Within r2SCAN+rVV10, the etch step *NbCl4 + *Cl → NbCl5(g) (the Nb is an adatom, and takes Cl from the terrace) on Nb(110) with 0.8×10¹⁴ cm⁻² Cl adsorbed on the terrace (cell area 1.23 nm²) (remark: not checked against measurements) is found to have a reaction energy (to the separated products) of 7.67 eV.
Within r2SCAN + Landauer transport, ruthenium impurity at the Σ5 (310)[001] symmetric tilt boundary in fcc rhodium (substitutional solute on the Rh site, 1.09 atoms nm⁻²) (remark: this method missed its lab check on pure metals' clean boundaries; may not be converged) is found to have a specific resistance added to the clean boundary's of 0.009 fΩ m², a specific resistance of 0.534 fΩ m², a mean electron reflection probability of 55.8 % and a Landauer conductance per area of 1.045 ×10¹⁵ S/m².
The etch step (*O)2Si(OH)2 + HF(g) + HF(g) → (*O)SiF(OH)2 + *OH + HF(g) (HF breaking the Si-O back bond, with a second HF as the proton's relay) on SiO2(0001) (α-quartz) with a surface hydroxyl density of 9.7 nm⁻² in the form of geminal silanols (cell area 1.44 nm²) was studied in ωB97M-V//r2SCAN+rVV10 with a CCSD(T) cluster correction (remark: not checked against measurements; a better way to the gas may need less), where its desorption energy of the gaseous product equals 0.41 eV.
Within r²SCAN, an O atom (bonded to 1 In and 2 Ga; 3.44 Å from the defect) at an O vacancy holding one H (charge -1; as H on metal; the missing O was bonded to 1 In, 2 Ga and 1 Zn; nearest metals Zn at 1.8 Å, Ga at 2.2 Å, Ga at 2.4 Å, In at 2.5 Å and Ga at 2.9 Å) in amorphous InGaZnO4 (remark: such values missed their lab check; a learned potential made the glass; it may ionize in a larger cell; metals trap two of the electrons, and in HSE06 such forms are almost never as stable as charge +1; includes a lasting rearrangement of the glass) is found to have a quadrupole coupling C_Q of ¹⁷O of 3.33 MHz and a field-gradient asymmetry η of 0.66.
a C dangling bond with three Si back bonds near the interface of SiO2 on 4H-SiC{0001} polar faces (0.8 Å into the 4H-SiC from interface 2, the C face, (000-1), of 4H-SiC against SiO2, total charge 0, reaction: among the atoms of C• + HCl, a step that breaks Cl-H and forms Si-Cl and O-H) was studied in r2SCAN+rVV10 (remark: one path at one site in one model; not checked against measurements), where its energy of the initial state relative to the neutral dangling bond alone and HCl in the gas equals -0.17 eV, its energy of the final state relative to the neutral dangling bond alone and HCl in the gas equals 1.09 eV and its reaction energy from separated reactants to separated products equals 2.60 eV.
Within r2SCAN with semicore states, an O atom (bonded to 1 In and 2 Ga at 1.85 to 2.07 Å) (the lower in coupling of 2 such) in amorphous In-Ga oxide (In:Ga = 1:2) (defect-free, quenched sample 1) (remark: such values missed their lab check; a learned potential made the glass) is found to have a quadrupole coupling C_Q of ¹⁷O of 4.60 MHz.
Within r2SCAN+rVV10, a wurtzite AlN(0001) capacitor with short-circuited Ni(110) electrodes (8 cation monolayers numbered in the direction of the polarization, single-domain state, abrupt contacts to face-centred cubic Ni strained onto the film) (remark: not checked against measurements) is found to have a mean cation Bader charge in cation plane 7 of 2.40 e and a mean cation Bader charge in cation plane 8 of 2.28 e.
Within HSE06 ΔSCF on r2SCAN+rVV10 geometries, an O atom (in C5H7O2; bonded to C, and to In of the surface; one of 2 alike) of reacted acetylacetone (enol) (split into C5H7O2 (on In) and H (on O)) on clean bixbyite In2O3(111) surface (adsorption density 0.56 nm⁻²) (remark: not checked against measurements; other products may be lower) is found to have a core-level O 1s binding-energy shift (relative to O bonded to C in gaseous Hacac) of -0.50 eV.
Within LAK on r2SCAN geometries, an O atom (bonded to 2 In and 1 Zn; 3.52 Å from the defect) at an O vacancy holding two H (charge 0; as two H on metals; the missing O was bonded to 2 In and 2 Zn; nearest metals Zn at 1.9 Å, In at 2.1 Å, In at 2.2 Å, Zn at 3.0 Å and Zn at 3.3 Å) in a-In-Zn-O (cation ratio In:Zn = 1:2) (remark: such values missed their lab check; a learned potential made the glass) is found to have a quadrupole coupling C_Q of ¹⁷O of 3.91 MHz.
Within HSE06 ΔSCF on r2SCAN+rVV10 geometries, an N atom (bonded to H and 2 C, and to Si of the surface) of intact adsorbed HNEt2 on clean Si(100)-p(2×2) with buckled dimers (adsorption density 0.85 nm⁻²) (remark: not checked against measurements) is found to have a core-level N 1s binding-energy shift (relative to N bonded to H and 2 C in gaseous HNEt2) of 1.62 eV.
SrTiO3 perovskite (1 In replacing Ti, 1 H interstitial, 4-f.u. cell) (minimum-energy configuration among those sampled, fully optimized, P1 symmetry, a ≤ b ≤ c in pseudocubic notation) was studied in LDA (remark: not checked against measurements), where its lattice constant a equals 3.832 Å, its lattice constant b equals 3.896 Å, its lattice constant c equals 4.049 Å, its volume per formula unit equals 60.44 Å³, its mean bond angle at the anions that join octahedra equals 165.3 degrees and its largest deviation of a cell angle from 90° equals 0.3 degrees.
Within r2SCAN+rVV10, Pt2/Ru(0001) (most stable isomer lying flat on the surface) is found to have a shortest Pt-Pt distance within the cluster of 2.67 Å, a shortest distance to a surface Ru atom of 2.52 Å, a net Bader charge on the cluster of -0.70 e, a net Hirshfeld spin moment on the cluster of 0.0 μB and an adhesion energy against the free cluster frozen in this shape (positive if bound) of 8.61 eV.
An O atom (bonded to 2 In and 1 Ga; 2.78 Å from the defect) at an O vacancy holding two H (charge +2; as one H on metal and a hydroxyl; the missing O was bonded to 3 In and 1 Zn; nearest metals In at 1.9 Å, In at 2.3 Å, Zn at 2.6 Å, In at 2.8 Å and In at 3.4 Å) in amorphous mixed oxide of indium, gallium and zinc in the atomic proportions 10:1:1 was studied in r²SCAN (remark: not checked against measurements; a learned potential made the glass; without the cell's charged background, about 0.2 eV higher per unit of positive charge; with the core hole its sign may differ), where its initial-state O 1s binding-energy shift (relative to its element's mean in the defect-free film) equals 0.17 eV and its initial-state O 1s binding-energy shift (relative to the same atom without the defect) equals 0.29 eV.
Within r²SCAN, interstitial Re in amorphous WN (seeded in the largest open-volume sites and relaxed, site-averaged) (remark: not checked against measurements; a learned potential made the glass; the glass settled further at some sites) is found to have a solution energy (against bulk Re) of 0.94 eV.
A surface Ir atom (bonded to 9 Ir, and to Ru of the adsorbate; level with the adsorbate-free surface's top heavy atom) beside intact adsorbed RuCp2 on clean (111) surface of iridium (adsorption density 0.98 nm⁻²) was studied in PBEsol ΔSCF on r2SCAN+rVV10 geometries (remark: its lab check passed, but had no case like this; partly dissociated, with a bond stretched by over 18%; at best metastable, as a reacted form is lower), where its core-level Ir 4f7/2 binding energy (from the Fermi level, calibrated to one measured line) equals 60.42 eV and its core-level Ir 4f7/2 binding-energy shift (relative to the substrate's own line) equals -0.39 eV.
the TaC/GaN/TaC stack in short circuit ((0001)-oriented wurtzite film, C-terminated (111) electrodes) (8 cation planes thick, rock-salt TaC strained to fit the film, single domain, at the interface that the polarization points away from) was studied in r2SCAN+rVV10 (remark: not checked against measurements; an interface reacted), where its distance from the film's outermost cations to the electrode's first plane equals 0.83 Å, its buckling of the electrode's first plane equals 0.00 Å, its Bader charge of the nearer half of the electrode equals 7.32 e/nm², its mean Bader charge of the film's outermost N equals -1.50 e and its greatest height of the film's N beyond its outermost cations equals 2.21 Å.
Within RPBE, self-diffusion along a symmetrical (10-12)[1-210] tilt grain boundary in hexagonal close-packed titanium (remark: the same calculation in r2SCAN missed its lab check; not relaxed in its magnetic state) is found to have a formation energy of the Ti vacancy of 1.25 eV.
the second intermediate in the aqueous cleavage of the Ge-O bond of Ge(OH)2F-OSiH3 (a cluster model of SiGe's oxide) by HF with H3O⁺ (3 further explicit waters, etchant at 1 mol/L, its parts already together, associative path; at this point: adduct) was studied in B3LYP-D4/C-PCM, where its Ge-O distance (bond to the leaving group) equals 1.768 Å.
Within scalar-relativistic LDA, an isolated pair of neutral Li and Te atoms (lowest electronic state found, head-on collision, by centre-of-mass energy) (remark: not checked against measurements) is found to have a distance of closest approach (at 1000 eV) of 0.3365 Å and a distance of closest approach (at 3000 eV) of 0.204 Å.
Within a collision-limit estimate on CCSD(T)//PBE0-D3(BJ) with Lindemann falloff, the gas-phase reaction Al(N(CH3)2)2F → Al(N(CH3)2)F + N(CH3)2 (remark: not checked against measurements) is found to have a log10 of an upper bound on the rate constant in s⁻¹ (300 °C, in 100 Pa of N2) of -15.2.
Within one-shot HSE06 on r2SCAN+rVV10 orbitals and geometries, a free-standing HfO2 slab (parent phase: polar orthorhombic Pca21, orientation: (011), cation layers: 8) (polar axis c, positive face has 1 O swapped out for N and negative face gains an equal number of H⁺ per 37 Å² cell) (remark: not checked against measurements; sensitive to the arrangement of H; the k-mesh can miss a band edge) is found to have an ionisation energy (polarization's positive face) of 6.61 eV, an ionisation energy (polarization's negative face) of 6.32 eV, an electron affinity (polarization's positive face) of 1.53 eV, an electron affinity (polarization's negative face) of 1.23 eV and a theoretical band gap (counting any surface states) of 5.1 eV.
the gas-phase dissociation SiEt(NMe2)3 → Si(NMe2)3 + C2H5 was studied in ωB97M-V//ωB97X-D3(BJ) (remark: not checked against measurements), where its bond dissociation energy at 0 K equals 3.84 eV.
Within ωB97M-V//ωB97X-D3(BJ), the reactant complex of the gas-phase ligand exchange Nb((CH3)3CN)(N(CH3)2)3 + BH3 → NbH((CH3)3CN)(N(CH3)2)2 + BH2N(CH3)2 (multiplicity = 1) (remark: not checked against measurements) is found to have an enthalpy at 298 K relative to the separated reactants of -159.9 kJ/mol.
Within scalar-relativistic LDA, a single gas-phase pair of neutral Ga and Cd atoms (lowest state found, referenced to the free atoms) (remark: not checked against measurements) is found to have an interaction energy (2.2 Å apart) of -0.022 eV, an interaction energy (2.4 Å apart) of -0.534 eV and an interaction energy (2.6 Å apart) of -0.686 eV.